r2SCAN meta-GGA gives InSn [P4/mmm] (3 + 3 superlattice) a density of states within about 0.4 eV of the Fermi level of 0.466 states/eV per atom.

r2SCAN meta-GGA predicts that Co2Cu3Pd3 [Pmmn] (2 + 2 superlattice) has a mean distance from Pd to its 12 nearest neighbours of 2.681 Å.

DFT (PBEsol) gives Pt2Cu3Au3 [P2/m] (1 + 1 superlattice) a volume of 14.4 Å³ per atom.

r2SCAN meta-GGA gives Sc3CuPt [P2/m] (1 + 1 superlattice) a volume of 20.0 Å³ per atom.

r2SCAN meta-GGA gives LiCoIrSi [P3m1] (3 + 3 superlattice) a volume of 11.1 Å³ per atom.

PBEsol+SOC predicts that Li2MnBr4 [Cmmm] has a net moment of 0.71 μB per atom.

Measurements on InP (F-43m) find an electron mass of 0.077 m_e (conductivity). HSE06 hybrid DFT predicts that InP [P42/mnm] has a mean electron mass of 0.09 electron masses.

HSE06 hybrid DFT predicts that LiYbAg2P2 [P-3m1] has a density of states within about 0.4 eV of the Fermi level of 0.388 states/eV per atom.

HSE06+BSE gives RbScS2 [R3m] a binding energy of the lowest direct exciton of 0.504 eV, an energy of the lowest bright exciton of 3.051 eV and a refractive index at 589 nm with excitons of 2.594.

MACE-MPA-0 (machine-learned potential) gives PdPbS [Pca21] (remark: doubtful: it relaxed to a cell whose proportions differ from the given one's by over 8%) an energy of formation of -0.31 eV per atom.

r²SCAN+SOC gives Sc3Cu2 [P-3m1] an energy of formation of -0.12 eV per atom.

PET-MAD-S 1.6 (machine-learned potential) predicts that Pb5SnSe6 [P4/mmm] has an energy of formation of -0.64 eV per atom.

HSE03 gives a sheet of Sb2SSe2 a calculated band gap of 0.89 eV.

DFT-LDA gives ZnCN2 [R-3m] a mean electron mass of 0.72 electron masses.

DFT (PBEsol) predicts that Sr2MnZnO2SeS [P3m1] (1 + 1 superlattice) has a volume of 19.8 Å³ per atom.

r2SCAN meta-GGA gives Mg2Au4AlGa [P-6m2] (2 + 2 superlattice) a volume of 17.9 Å³ per atom.

SevenNet-l3i5 (machine-learned potential) gives PbSiGe6C2 [Imm2] (1 + 1 superlattice) an energy of formation of 0.39 eV per atom.

PET-OMAD-S (machine-learned potential) predicts that MgLa2N2 [I4/mmm] has an energy of formation of -1.02 eV per atom.

r2SCAN meta-GGA gives Z-phase NbCrN an energy of formation of -0.83 eV per atom.

r2SCAN meta-GGA gives Ti2W2Co2CuAg [Pm] (1 + 1 superlattice) a bulk modulus of 190 GPa.

In the lab, VN (Fm-3m) shows a formation enthalpy of -52 kcal/mol (298 K). r2SCAN meta-GGA gives rock-salt VN an energy of formation of -1.18 eV per atom.

MACE-MPA-0 (machine-learned potential) gives ZrNbFe [Pmmn] (2 + 2 superlattice) a bulk modulus of 159 GPa.

DFT (PBEsol) gives YGaGe [P2/m] (1 + 1 superlattice) a volume of 21.3 Å³ per atom.

r²SCAN+D3(BJ) gives a sheet of Ta2CSeTe an energy of formation of -0.68 eV per atom.

EAM (force field) gives MoWPt4 [Pmmn] (2 + 2 superlattice) a volume of 15.7 Å³ per atom.

r2SCAN meta-GGA predicts that Li2CaPH [Cmcm] has an energy of formation of -0.85 eV per atom.

r2SCAN meta-GGA gives CrMoAs4 [P-3m1] (2 + 2 superlattice) a volume of 18.2 Å³ per atom.

PBE0 predicts that CaMnO2 [P4/mmm] (1 + 1 superlattice) (remark: not the ground state) has a calculated band gap of 2.76 eV.

MS0 gives Ta4FeP [P4/mcc] a density of states within about 0.4 eV of the Fermi level of 0.754 states/eV per atom.

PET-MAD-S 1.6 (machine-learned potential) gives BaCaHg2Ge2 [P-3m1] (1 + 1 superlattice) a volume of 26.8 Å³ per atom.

DFT-LDA gives V2Ru2CoNiPt2 [Pmmm] (2 + 2 superlattice) a density of states within about 0.4 eV of the Fermi level of 0.929 states/eV per atom.

SG4 predicts that Ba4GeP [P4/mmm] has a density of states within about 0.4 eV of the Fermi level of 0.605 states/eV per atom.